DFT results

With DFT-LDA, we obtain for β-Mg3As2 (P-3m1) a calculated direct band gap of 0.857 eV. Measurements on Mg3As2 (cubic, Ia-3) find a band gap of 2.6 eV.